First-principles data

La2Ru3Sn (R-3m) by PBEsol → density 9.85 g/cm³, states at Fermi level 1.12 per eV per atom
Cs2SnSe3 (C2/m) by r2SCAN+rVV10 → density 4.38 g/cm³, energy above competing phases -29 meV/atom, cohesive energy 3.30 eV/atom
CsNbI6 (F-43m) by r2SCAN+rVV10 → density 4.46 g/cm³, energy above competing phases 48 meV/atom, cohesive energy 2.85 eV/atom
Tl8V2O9 (P-3) by r2SCAN+rVV10 → density 7.46 g/cm³, cohesive energy 4.26 eV/atom
C10H8 (P2_1/c) by r2SCAN+rVV10 → density 1.30 g/cm³, energy above competing phases 139 meV/atom, cohesive energy 5.32 eV/atom
In4Ge5Se4Br2 (R-3m) by r2SCAN → density 4.99 g/cm³, energy above competing phases 49 meV/atom, cohesive energy 3.25 eV/atom
LiMoAlSi (F-43m) by r2SCAN → density 4.75 g/cm³, energy above competing phases 386 meV/atom, cohesive energy 3.84 eV/atom, states at Fermi level 0.46 per eV per atom
CdCl2-type CdBr2 (R-3m) by r2SCAN+D4 → density 5.14 g/cm³, energy above competing phases -110 meV/atom; vs experimental value: density = 5.192 g/cm³ (C19)
LiF (Fm-3m) by r2SCAN → density 2.71 g/cm³, energy above competing phases -764 meV/atom, cohesive energy 4.40 eV/atom; vs experimental value: density = 2.601 g/cm³ (NaCl type), cohesive energy = 849 kJ/mol (enthalpy of atomization)
PbO (Pnma) by r2SCAN+rVV10 → density 9.87 g/cm³, cohesive energy 4.21 eV/atom; vs experimental value: PbO (litharge, tetragonal, P4/nmm): density = 9.14 g/cm³ (specific gravity); PbO (phase not stated): cohesive energy = 661.5 kJ/mol (298.15 K, atomisation enthalpy at 298 K)
CaMgGa (Pnma) by r2SCAN → density 3.05 g/cm³, energy above competing phases -12 meV/atom, cohesive energy 2.60 eV/atom, states at Fermi level 0.64 per eV per atom
TlTaOI4 (C2) by r2SCAN+rVV10 → density 6.75 g/cm³, energy above competing phases 0 meV/atom, cohesive energy 3.88 eV/atom
TaNBr (Pmmn) by r2SCAN+rVV10 → density 7.96 g/cm³, energy above competing phases 66 meV/atom, cohesive energy 6.05 eV/atom, states at Fermi level 0.20 per eV per atom
CsKAsP2 (Fmmm) by r2SCAN+rVV10 → density 3.11 g/cm³, energy above competing phases 26 meV/atom, cohesive energy 2.93 eV/atom
RhPdP (P-62m), non-spin-polarized by r2SCAN → density 9.75 g/cm³, cohesive energy 4.97 eV/atom, states at Fermi level 0.223 per eV per atom
Mg2InB3 (R-3m) by r2SCAN → density 4.18 g/cm³, energy above competing phases 32 meV/atom, cohesive energy 4.19 eV/atom, states at Fermi level 0.31 per eV per atom
Rh2BeZn (P4/mmm) by r2SCAN → density 9.72 g/cm³, energy above competing phases 30 meV/atom, cohesive energy 4.54 eV/atom, states at Fermi level 0.60 per eV per atom
TeS (P3_221) by r2SCAN+D4 → density 4.53 g/cm³, energy above competing phases 50 meV/atom
Ac2MgZrO6 (P21/c) by r2SCAN → density 7.99 g/cm³, energy above competing phases -25 meV/atom, cohesive energy 6.74 eV/atom
Ce2ON2 (P-3m1) by r2SCAN → density 7.36 g/cm³, energy above competing phases 8 meV/atom, cohesive energy 6.30 eV/atom
ScVO2(SeO3)2 (P2_1/c) by r2SCAN+rVV10 → density 4.02 g/cm³, energy above competing phases -13 meV/atom, cohesive energy 5.11 eV/atom; vs experimental value: density = 3.938 g/cm³ (α, calculated from X-ray cell)
NbO(PO4) (P4/n) by r2SCAN+rVV10 → density 4.10 g/cm³, energy above competing phases -51 meV/atom, cohesive energy 6.24 eV/atom
FeRuP4 (P2_1/c) by r2SCAN → density 5.70 g/cm³, energy above competing phases 29 meV/atom, cohesive energy 4.62 eV/atom
Tc2Os7C (P63/mmc) by r2SCAN → density 19.40 g/cm³, energy above competing phases 91 meV/atom, cohesive energy 7.67 eV/atom, states at Fermi level 0.57 per eV per atom
NaZn4P3 (P4/mmm) by rev-vdW-DF2 → density 4.11 g/cm³
ordered K0.5Na0.5Te (P6_3/mmc) by r2SCAN+rVV10 → density 3.56 g/cm³, energy above competing phases 58 meV/atom, cohesive energy 2.66 eV/atom
TiBeB (P-6m2) by r2SCAN+rVV10 → density 3.87 g/cm³, energy above competing phases 102 meV/atom, cohesive energy 5.62 eV/atom, states at Fermi level 0.34 per eV per atom
K2AgSb (P6_3/mmc) by r2SCAN+rVV10 → density 4.04 g/cm³, energy above competing phases 88 meV/atom, cohesive energy 2.34 eV/atom
ZnMoO4·H2O (P-1) by r2SCAN → density 3.85 g/cm³, energy above competing phases 5 meV/atom, cohesive energy 4.55 eV/atom
ordered Ga0.5Al1.5O3 (R3) by r2SCAN → density 4.67 g/cm³, energy above competing phases 10 meV/atom, cohesive energy 6.06 eV/atom
Lu2IrPd (Fm-3m) by PBEsol → density 14.38 g/cm³, states at Fermi level 0.42 per eV per atom
PbLaCuS3 (Cmcm) by r2SCAN+rVV10 → density 6.02 g/cm³, cohesive energy 4.76 eV/atom; vs experimental value: PbLaCuS3 (orthorhombic): density = 6.341 g/cm³ (calculated from lattice parameters, X-ray diffraction)